Task: estimate the GGA-PBEsol result for Co3Ge2 (P-6m2) (-1.5% uniaxial strain along [0001]).
Answer: average lateral strain 0.325 %

Q: What does PBE+D3(BJ) give for 1T-PtSe2 (P-3m1) (+2% uniaxial strain along [0001])?
A: The average lateral strain is -0.323 %.

Q: What does r2SCAN meta-GGA give for Ba3MgNb2O9 (P-3m1) (-2.4% uniaxial strain along [0001])?
A: The average lateral strain is 0.531 %.

Q: What does GGA-PBEsol give for tetragonal MnCoPd3Ni3 (P-4m2, No. 115) (+2% [001] uniaxial strain)?
A: The average lateral strain is -0.710 %.

Task: estimate the r2SCAN meta-GGA result for tetragonal BaCaTi2O6 (P4/mmm, No. 123) (+0.8% [110] uniaxial strain).
Answer: average lateral strain -0.185 %

Task: estimate the GGA-PBE result for trigonal TaNbC (P3m1, No. 156) (+1.2% [1-100] uniaxial strain).
Answer: average lateral strain -0.317 %

Q: What does GGA-PBEsol give for tetragonal NbCo2Pt (P4/mmm, No. 123) (+1% [110] uniaxial strain)?
A: The average lateral strain is -0.280 %.

Task: estimate the GGA-PBE result for PbFCl-type BaFI (-0.75% [110] uniaxial strain).
Answer: average lateral strain 0.625 %

Q: What does GGA-PBE give for trigonal Cs2MnNiI6 (P-3m1, No. 164) (-3.6% [1-100] uniaxial strain)?
A: The average lateral strain is 0.967 %.

Q: What does GGA-PBE give for rhombohedral ordered ZnS0.5Te0.5 (R3m, No. 160) (+2.25% [0001] uniaxial strain)?
A: The average lateral strain is -0.514 %.

Q: What does GGA-PBE give for tetragonal Ba2SrTi3O9 (P4/mmm, No. 123) (-0.5% [001] uniaxial strain)?
A: The average lateral strain is 0.130 %.

Q: What does GGA-PBE give for rhombohedral ordered Ta0.8Nb0.2C (R-3m, No. 166) (-1% [0001] uniaxial strain)?
A: The average lateral strain is 0.275 %.

Task: estimate the GGA-PBEsol result for LaLuO3 (P3m1) (-0.75% uniaxial strain along [11-20]).
Answer: average lateral strain 0.383 %

Task: estimate the PBE+D3(BJ) result for trigonal ordered WS0.5Se1.5 (P3m1, No. 156) (-0.5% [1-100] uniaxial strain).
Answer: average lateral strain 0.093 %

Q: What does GGA-PBE give for tetragonal Pb2FeNbO6 (P4/mmm, No. 123) (+1% [001] uniaxial strain) (remark: not the ground state)?
A: The average lateral strain is -0.245 %.

Task: estimate the GGA-PBEsol result for hexagonal CdTe (P6422, No. 181) (+2% [0001] uniaxial strain).
Answer: average lateral strain -0.718 %